First-principles data

r2SCAN ΔSCF on r2SCAN+rVV10 geometries gives an N atom (in C2H9N2Si; bonded to 2 H and Si) of the adsorbed product of the step N-SiH(NMe2)2* + NH3 → N-SiH(NH2)(NMe2)* + HNMe2 (earlier: SiH(NMe2)3 binds at N-H and loses NMe2 as HNMe2) on β-Si3N4(0001) with 6.0 NH2 and 6.0 NH per nm² (coverage 0.67 per nm²) (remark: not checked against measurements; the product may have lower forms) a N 1s chemical shift referenced to the nitrogen atom bonded to 3 H in the free NH3 molecule of -2.78 eV, an initial-state contribution to the N 1s core-level shift relative to N bonded to 3 H in gas-phase NH3 of -0.70 eV and a final-state component ΔE_final of the N 1s shift from N bonded to 3 H in NH3 gas of -2.08 eV.

HSE06 ΔSCF on r2SCAN+rVV10 geometries predicts that an N atom (in C7H12NOZr; bonded to 2 C and Zr) of the adsorbed product of the step O-Zr(C5H5)(NMe2)2* + H2O → O-Zr(C5H5)(NMe2)(OH)* + HNMe2 (earlier: ZrCp(NMe2)3 binds at O-H and loses NMe2 as HNMe2) on SiO2(101) (α-cristobalite, single SiOH: 4.9 nm⁻²) (surface coverage 0.61 nm⁻²) (remark: not checked against measurements; the product may have lower forms) has a N 1s BE shift vs. N bonded to 2 C and Zr in ZrCp(NMe2)3(g) of 0.53 eV.